compound  space group  functional  calculated band gap [eV]
Co3PdMn2  P3m1  RPBE  0.00